At the HSE06 on r2SCAN geometries level, an O atom (bonded to 2 In and 1 Ga; 3.03 Å from the defect) at an O vacancy (charge +2; the missing O was bonded to 2 In and 1 Ga; nearest metals In at 1.9 Å, In at 2.5 Å, Ga at 2.7 Å, Ga at 3.4 Å and In at 3.8 Å) in reduced-density amorphous InGaZnO₄ (ρ = 4.75 g cm⁻³) (remark: such values missed their lab check; a learned potential made the glass) shows an oxygen-17 quadrupolar coupling C_Q of 5.26 MHz.